Calculated properties

DFT-r2SCAN predicts that a neutral Zr vacancy in Ba2ZrNbO6 (R-3m) has a vacancy-induced change in total magnetic moment of 0.00 Bohr magnetons. r2SCAN+U gives a neutral oxygen vacancy (V_O) in Mg2HfTiO6 (R-3, no. 148) a vacancy-induced change in total magnetic moment of 2 Bohr magnetons. DFT-r2SCAN gives a neutral gallium vacancy (V_Ga) in MgGaON (Pca21, no. 29) a vacancy-induced change in total magnetic moment of 1 Bohr magnetons. r2SCAN+rVV10 predicts that a neutral Cd vacancy in CdAl2SnAs4 (I-4) has a vacancy-induced change in total magnetic moment of 0.00 Bohr magnetons. DFT-r2SCAN predicts that a neutral aluminum vacancy (V_Al) in alpha-LiAlO2 (R-3m, no. 166) has a vacancy-induced change in total magnetic moment of 3 Bohr magnetons. DFT-r2SCAN predicts that a neutral nitrogen vacancy (V_N) in Li17Zr9N17 (Cm, no. 8) has a vacancy-induced change in total magnetic moment of 1 Bohr magnetons. DFT-r2SCAN predicts that a neutral zinc vacancy (V_Zn) in Li2Zn2S3 (P42/nmc, no. 137) has a vacancy-induced change in total magnetic moment of 1.64 Bohr magnetons. DFT-r2SCAN predicts that a neutral oxygen vacancy (V_O) in La2Cu6Ti7TaO24 (R-3, no. 148) has a vacancy-induced change in total magnetic moment of -2 Bohr magnetons. DFT-r2SCAN predicts that a neutral nitrogen vacancy (V_N) in CaTiN2 (I-42d, no. 122) has a vacancy-induced change in total magnetic moment of 1 Bohr magnetons. DFT-r2SCAN predicts that a neutral nitrogen vacancy (V_N) in CrHf2N4 (Fd-3m, no. 227) has a vacancy-induced change in total magnetic moment of 0.91 Bohr magnetons. DFT-r2SCAN gives a neutral niobium vacancy (V_Nb) in K3Sr2NbO6 (Fddd, no. 70) a vacancy-induced change in total magnetic moment of 1 Bohr magnetons. DFT-r2SCAN predicts that a neutral zirconium vacancy (V_Zr) in ZrSnO3 (R-3, no. 148) (remark: unsure) has a vacancy-induced change in total magnetic moment of 0.00 Bohr magnetons. DFT-r2SCAN gives a neutral N vacancy in Li5Mo7N12 (Pm) a vacancy-induced change in total magnetic moment of 0.00 Bohr magnetons. DFT-r2SCAN predicts that a neutral N vacancy in Zr8O2N3 (C2/m) has a vacancy-induced change in total magnetic moment of 0.00 Bohr magnetons. DFT-r2SCAN predicts that a neutral O vacancy in Ba7Nb28O43 (P2/m) has a vacancy-induced change in total magnetic moment of 0.00 Bohr magnetons. DFT-r2SCAN predicts that a neutral carbon vacancy (V_C) in HfZrC (Imma, no. 74) has a vacancy-induced change in total magnetic moment of 0.00 Bohr magnetons. DFT-r2SCAN predicts that a neutral Se vacancy in Sr3Cd2P2Se2 (R-3m) has a vacancy-induced change in total magnetic moment of 0.00 Bohr magnetons. DFT-r2SCAN predicts that a neutral nitrogen vacancy (V_N) in Li2Be8C3N2 (R-3m, no. 166) (remark: unsure) has a vacancy-induced change in total magnetic moment of 0.00 Bohr magnetons. DFT-r2SCAN predicts that a neutral gallium vacancy (V_Ga) in Ta6RhGa (Pm-3, no. 200) has a vacancy-induced change in total magnetic moment of 0.00 Bohr magnetons. DFT-r2SCAN predicts that a neutral Si vacancy in SiC (R-3m) has a vacancy-induced change in total magnetic moment of 1.33 Bohr magnetons. r2SCAN+rVV10 gives a neutral boron vacancy (V_B) in NH4Be2(BO3)F2 (R3, no. 146) a vacancy-induced change in total magnetic moment of 1 Bohr magnetons. DFT-r2SCAN gives a neutral O vacancy in Ni7Ti9O24 (R3) a vacancy-induced change in total magnetic moment of 0.00 Bohr magnetons. r2SCAN+rVV10 predicts that a neutral cadmium vacancy (V_Cd) in Cu2CdGeTe2Se2 (C2, no. 5) has a vacancy-induced change in total magnetic moment of 0.00 Bohr magnetons. DFT-r2SCAN predicts that a neutral iron vacancy (V_Fe) in Ti2FeCo3Sn2 (Pn-3m, no. 224) has a vacancy-induced change in total magnetic moment of -1.48 Bohr magnetons. DFT-r2SCAN predicts that a neutral oxygen vacancy (V_O) in AgTcO3 (R-3c, no. 167) has a vacancy-induced change in total magnetic moment of 0.20 Bohr magnetons. DFT-r2SCAN gives a neutral nitrogen vacancy (V_N) in Hf26Ta2Mo4C19N13 (P4/mmm, no. 123) a vacancy-induced change in total magnetic moment of 0.00 Bohr magnetons. r2SCAN+rVV10 gives a neutral sulfur vacancy (V_S) in BaSc2ZrS6 (C2/m, no. 12) a vacancy-induced change in total magnetic moment of 1.2 Bohr magnetons. DFT-r2SCAN gives a neutral oxygen vacancy (V_O) in CoNbO4 (C2/m, no. 12) a vacancy-induced change in total magnetic moment of 0.00 Bohr magnetons. DFT-r2SCAN gives a neutral nitrogen vacancy (V_N) in Ge3B7As3N7 (P3, no. 143) a vacancy-induced change in total magnetic moment of 0.00 Bohr magnetons. DFT-HSE06 predicts that a neutral sulfur vacancy (V_S) in AlSi2S (R-3m, no. 166) has a vacancy-induced change in total magnetic moment of 0.00 Bohr magnetons. DFT-r2SCAN predicts that a neutral N vacancy in CaHf2N3 (Fddd) has a vacancy-induced change in total magnetic moment of 0.00 Bohr magnetons. DFT-r2SCAN predicts that a neutral N vacancy in Mn3MoN4 (P63/mmc) has a vacancy-induced change in total magnetic moment of 0.13 Bohr magnetons.